Calculated properties

According to r²SCAN shifted to the HSE06 gap, TaSr₂Rb₃O₆ [C2/m, no. 12] has an onset of direct absorption at 1 per μm of 5.06 eV, a calculated onset above band gap of 0.21 eV, an onset of direct absorption at 10 per μm of 5.28 eV, a direct absorption at 589 nm of 0.00 per μm and an efficiency of an ideal solar cell 0.5 μm thick by direct absorption of 0.0 %.

At the r²SCAN+rVV10 shifted to the HSE06 gap level, La3MnAlSe7 [P63] shows an onset of direct absorption at 1 per μm of 2.92 eV, a calculated onset above band gap of 0.10 eV, an onset of direct absorption at 10 per μm of 3.24 eV, a direct absorption at 589 nm of 0.00 per μm and an efficiency of an ideal solar cell 0.5 μm thick by direct absorption of 5.3 %.

At the r²SCAN+rVV10 shifted to the HSE06 gap level, Al₂InCsBr₈ [R3̄, no. 148] shows an onset of direct absorption at 1 per μm of 4.48 eV, a calculated onset above band gap of 0.09 eV, an onset of direct absorption at 10 per μm of 4.82 eV, a direct absorption at 589 nm of 0.00 per μm and an efficiency of an ideal solar cell 0.5 μm thick by direct absorption of 0.0 %.

According to r²SCAN shifted to the HSE06 gap, black dioptase (CuSiO3) [R-3] has an onset of direct absorption at 1 per μm of 4.38 eV, a calculated onset above band gap of 0.07 eV, an onset of direct absorption at 10 per μm of 4.43 eV, a direct absorption at 589 nm of 0.00 per μm and an efficiency of an ideal solar cell 0.5 μm thick by direct absorption of 0.0 %.

At the r²SCAN+U shifted to the HSE06 gap level, FeK₂F₅ [Pnma, no. 62] shows an onset of direct absorption at 1 per μm of 5.27 eV, a calculated onset above band gap of 0.04 eV, an onset of direct absorption at 10 per μm of 6.29 eV, a direct absorption at 589 nm of 0.00 per μm and an efficiency of an ideal solar cell 0.5 μm thick by direct absorption of 0.0 %.

At the r²SCAN+rVV10 shifted to the HSE06 gap level, DyCl₃ [Cmcm, no. 63] (remark: 4f levels left out) shows an onset of direct absorption at 1 per μm of 5.52 eV, a calculated onset above band gap of 0.72 eV, an onset of direct absorption at 10 per μm of 6.06 eV, a direct absorption at 589 nm of 0.00 per μm and an efficiency of an ideal solar cell 0.5 μm thick by direct absorption of 0.0 %.

At the r²SCAN+rVV10 shifted to the HSE06 gap level, C₂₄H₂₀AlCl₄P [I4̄, no. 82] shows an onset of direct absorption at 1 per μm of 4.99 eV, a calculated onset above band gap of 0.11 eV, an onset of direct absorption at 10 per μm of 4.99 eV, a direct absorption at 589 nm of 0.00 per μm and an efficiency of an ideal solar cell 0.5 μm thick by direct absorption of 0.0 %.

According to r²SCAN shifted to the HSE06 gap, AlRbP₂O₇ [P1̄, no. 2] has an onset of direct absorption at 1 per μm of 8.50 eV, a calculated onset above band gap of 1.26 eV, an onset of direct absorption at 10 per μm of 9.51 eV, a direct absorption at 589 nm of 0.00 per μm and an efficiency of an ideal solar cell 0.5 μm thick by direct absorption of 0.0 %.

According to r²SCAN shifted to the HSE06 gap, AlO₃H₃ [P2₁2₁2₁, no. 19] has an onset of direct absorption at 1 per μm of 7.96 eV, a calculated onset above band gap of 0.07 eV, an onset of direct absorption at 10 per μm of 8.60 eV, a direct absorption at 589 nm of 0.00 per μm and an efficiency of an ideal solar cell 0.5 μm thick by direct absorption of 0.0 %.

At the r²SCAN shifted to the HSE06 gap level, BiYTeO₆ [P3̄1c, no. 163] shows an onset of direct absorption at 1 per μm of 3.63 eV, a calculated onset above band gap of 0.17 eV, an onset of direct absorption at 10 per μm of 4.15 eV, a direct absorption at 589 nm of 0.00 per μm and an efficiency of an ideal solar cell 0.5 μm thick by direct absorption of 0.9 %.

According to r²SCAN+rVV10 shifted to the HSE06 gap, Cu₂FrBrCl₂ [P2₁/m, no. 11] has an onset of direct absorption at 1 per μm of 3.59 eV, a calculated onset above band gap of 0.32 eV, an onset of direct absorption at 10 per μm of 5.34 eV, a direct absorption at 589 nm of 0.00 per μm and an efficiency of an ideal solar cell 0.5 μm thick by direct absorption of 1.3 %.

According to r²SCAN shifted to the HSE06 gap + SOC, CaSrTl₂Cl₆ [R3, no. 146] has an onset of direct absorption at 1 per μm of 5.13 eV, a calculated onset above band gap of 0.10 eV, an onset of direct absorption at 10 per μm of 5.15 eV, a direct absorption at 589 nm of 0.00 per μm and an efficiency of an ideal solar cell 0.5 μm thick by direct absorption of 0.0 %.